DFT results

orthorhombic Cs2CdS2 in Ibam, No. 72, neutral S interstitial, pure-element reservoirs, 50-atom supercell by r²SCAN → formation energy 0.20 eV
tetragonal InAlSe2(100) surface in I4/mcm, No. 140, 12.2 Å slab by HSE → work function 5.35 eV